formula	symmetry	functional	remark	magnetic moment [μ_B/atom]
Cd7AlP16	P1	r²SCANh	-	0.00
GdSi23O47F	P1, triclinic	DFT-r2SCAN	the magnetic order is undecided	0.10
PbTlSc4B6	P3m1, trigonal	DFT-r2SCAN	-	0.00
Ru4SrO12	P2/m, monoclinic	DFT-r2SCAN	-	0.00